First-principles data

When cubic PtInAl (F-43m, No. 216) ((001) in-plane biaxial strain of +3.6%) is calculated with PET-OMat-S (machine-learned potential), the softest optical mode frequency at q = 0 (negative if unstable) is 137.0 cm-1.